First-principles data

[r²SCAN] intermetallic FePt3Ni3 (space group R3m): net magnetic moment = 0.87 μB per atom
[PET-MAD-S 1.6 (machine-learned potential)] TlVN2 (thallium vanadium nitride) (space group Fd-3m): longitudinal speed of sound in a polycrystal = 4.641 km/s, transverse speed of sound in a polycrystal = 1.983 km/s, elastic Debye temperature = 257.8 K
[rMS-RPBEl] TiPtGe (titanium platinum germanide) (space group P4/nmm), +0.75% biaxial strain in the (001) plane: density of states within about 0.2 eV of the Fermi level = 0.298 states/eV per atom, energy relative to the unstrained cell = 1.113 meV/atom, mean in-plane stress, positive in tension = 1.432 GPa
[r²SCAN] Al2Co2IrMn2Ni (space group Imma): net magnetic moment = 1.15 μB per atom